GGA-PBE run on cubic MnOsTi2 (Fm-3m, no. 225), under an applied pressure of 6 GPa finished: unit cell dimension a = 6.036 Å, density = 10.30 g/cm³, average nearest-neighbor distance = 2.614 Å, minimum distance from Mn to its nearest neighbors = 2.614 Å, largest Mn–ligand distance in the first coordination shell = 2.614 Å, volumetric change = -2.703 %
GGA-PBE run on CoNi4Si10 (Immm), +2% uniaxial strain along [001] finished: unit cell dimension a = 3.842 Å, unit cell dimension b = 5.319 Å, lattice parameter c = 19.57 Å, density = 4.771 g/cm³, average nearest-neighbor distance = 2.336 Å, minimum distance from Ni to its nearest neighbors = 2.341 Å